Calculated properties

crystal  system  functional  remark  result
amorphous Si₃N₄ with surface densities of 4.3 NH₂ and 4.3 NH per nm²  MoO2Cl2 adsorbed on a full inhibitor layer of methanesulfonic acid (bound by MeSO3H + NH2* → CH3SO3* + NH3; 3.4 per nm²), supercell area 1.16 nm², p_gas = 10 Pa  transition-state theory on rev-vdW-DF2//r2SCAN+rVV10  not checked against measurements; one patch of a glass that a learned potential made; the slab has a lower form; with estimated vibrations  log10 of the equilibrium fractional coverage by the intact molecule, ignoring reactions (400 °C) -9.3
dried amorphous SiO2, with strained, exposed Si and 1.4 free OH per nm²  PH3 adsorbed, 1.45 nm² cell, gas at 10 Pa  transition-state theory on rev-vdW-DF2//r2SCAN+rVV10  not checked against measurements; one patch of a glass that a learned potential made; the slab has a lower form  log10 of the equilibrium fractional coverage by the intact molecule, ignoring reactions (250 °C) -6.4
bare Ru(0001) surface  (1-ethyl-1,4-cyclohexadiene)(ethylbenzene)ruthenium adsorbed, supercell area 1.01 nm², p_gas = 10 Pa  transition-state theory on r2SCAN+rVV10  crowded by its periodic images; the adsorbed molecule has a nearly broken bond  log10 of the equilibrium fractional coverage by the intact molecule, ignoring reactions (250 °C) 0.0
H/Si(100)-(2×1) at one H per dimer atom  trimethoxy(propyl)silane adsorbed, supercell area 1.18 nm², p_gas = 10 Pa  transition-state theory on optB88-vdW//r2SCAN+rVV10  not checked against measurements  log10 of the equilibrium fractional coverage by the intact molecule, ignoring reactions (250 °C) -7.8
hydroxylated m-ZrO₂(1̄11) slab carrying 4.5 bridging OH per nm²  bis(ethylcyclopentadienyl)ruthenium adsorbed on a full inhibitor layer of aniline (bound by aniline + OH* → C6H6N* + H2O; 2.3 per nm²), supercell area 1.33 nm², p_gas = 10 Pa  transition-state theory on r2SCAN+rVV10  not checked against measurements; with estimated vibrations  log10 of the equilibrium fractional coverage by the intact molecule, ignoring reactions (250 °C) -5.4
bare Mo(110) surface  MoOCl4 adsorbed on a full inhibitor layer of trimethoxy(propyl)silane (bound by Si(nPr)(OMe)3 → SiC5H13O2* + CH2O* + ½ H2; 2.0 per nm²), supercell area 1.54 nm², p_gas = 10 Pa  transition-state theory on r2SCAN+rVV10  not checked against measurements; with estimated vibrations  log10 of the equilibrium fractional coverage by the intact molecule, ignoring reactions (400 °C) 0.0
clean TiN (100) facet  (1-ethyl-1,4-cyclohexadiene)(ethylbenzene)ruthenium adsorbed on a full inhibitor layer of butanal (bound by butanal → C4H7O* + ½ H2; 5.6 per nm²), supercell area 1.78 nm², p_gas = 10 Pa  transition-state theory on rev-vdW-DF2//r2SCAN+rVV10  not checked against measurements; its electronic state is in doubt; with estimated vibrations  log10 of the equilibrium fractional coverage by the intact molecule, ignoring reactions (250 °C) -10.8
amorphous HfO₂ with 6.7 OH/nm²  bis(ethylcyclopentadienyl)ruthenium adsorbed on a full inhibitor layer of 3-hexyne (bound by hexyne + H* → C6H11*; 2.5 per nm²), less one molecule per cell,, supercell area 1.19 nm², p_gas = 10 Pa  transition-state theory on rev-vdW-DF2//r2SCAN+rVV10  not checked against measurements; crowded by its periodic images; one patch of a glass that a learned potential made; with estimated vibrations  log10 of the equilibrium fractional coverage by the intact molecule, ignoring reactions (250 °C) -6.9
OH-covered Cu₂O(100) (5.6 bridging OH per nm²), a model for native Cu oxide  HfCl4 adsorbed on a full inhibitor layer of (dimethylamino)trimethylsilane (bound by SiMe3(NMe2) + H* → SiC3H9* + C2H7N; 2.8 per nm²), supercell area 1.43 nm², p_gas = 10 Pa  transition-state theory on rev-vdW-DF2//r2SCAN+rVV10  not checked against measurements; with estimated vibrations  log10 of the equilibrium fractional coverage by the intact molecule, ignoring reactions (250 °C) -10.3
bare W(110) surface  WCl5 adsorbed on a full inhibitor layer of bis(dimethylamino)dimethylsilane (bound by SiMe2(NMe2)2 → SiC4H12N* + C2H6N*; 1.3 per nm²), less one molecule per cell,, supercell area 1.48 nm², p_gas = 10 Pa  transition-state theory on optB88-vdW//r2SCAN+rVV10  not checked against measurements; with estimated vibrations  log10 of the equilibrium fractional coverage by the intact molecule, ignoring reactions (400 °C) 0.0
amorphous Al2O3 with 7.2 OH per nm²  MoCl5 adsorbed on a full inhibitor layer of hexafluoroacetylacetone (enol) (bound by Hhfac + OH* → C5HO2F6* + H2O; 2.7 per nm²), 1.11 nm² cell, gas at 10 Pa  transition-state theory on optB88-vdW//r2SCAN+rVV10  not checked against measurements; one patch of a glass that a learned potential made; the slab has a lower form; with estimated vibrations  log10 of the equilibrium fractional coverage by the intact molecule, ignoring reactions (400 °C) -8.7
amorphous InGaZnO4 with 6.9 OH per nm²  tetrakis(dimethylamido)hafnium adsorbed on a full inhibitor layer of aniline (bound by aniline + OH* → C6H6N* + H2O; 4.3 per nm²), less one molecule per cell,, 1.16 nm² cell, gas at 10 Pa  transition-state theory on rev-vdW-DF2//r2SCAN+rVV10  not checked against measurements; one patch of a glass that a learned potential made; the slab has a lower form; with estimated vibrations  log10 of the equilibrium fractional coverage by the intact molecule, ignoring reactions (250 °C) -8.3
model of the native oxide film on cobalt, wurtzite CoO(0001) with bridging OH at a surface density of 5.7 nm⁻²  Mo(CO)6 adsorbed, supercell area 1.40 nm², p_gas = 10 Pa  transition-state theory on rev-vdW-DF2//r2SCAN+rVV10  not checked against measurements; this method nearly closes the oxide's gap  log10 of the equilibrium fractional coverage by the intact molecule, ignoring reactions (250 °C) -10.0
amorphous TiO₂ with 4.1 OH/nm²  3-hexyne adsorbed, supercell area 1.46 nm², p_gas = 10 Pa  transition-state theory on HSE06-D3(BJ)//r2SCAN+rVV10  not checked against measurements; one patch of a glass that a learned potential made  log10 of the equilibrium fractional coverage by the intact molecule, ignoring reactions (250 °C) -3.3
bare Cu(111)  H2O adsorbed on a full inhibitor layer of aniline (bound by aniline → C6H6N* + ½ H2; 5.4 per nm²), 1.48 nm² cell, gas at 10 Pa  transition-state theory on r2SCAN+rVV10  this method missed its lab check on layers' densities and losses; the reference surface relaxed to a lower form  log10 of the equilibrium fractional coverage by the intact molecule, ignoring reactions (250 °C) -10.7
amorphous Ta2O5 with 4.7 OH per nm², carrying the product of O-H* + Ru(tmm)(CO)3 → O-Ru(CO)3(tmm·H)*  H2 adsorbed, 1.27 nm² cell, gas at 10 Pa  transition-state theory on ωB97M-V//r2SCAN+rVV10  not checked against measurements; one patch of a glass that a learned potential made; the slab has a lower form  log10 of the equilibrium fractional coverage by the intact molecule, ignoring reactions (250 °C) -4.6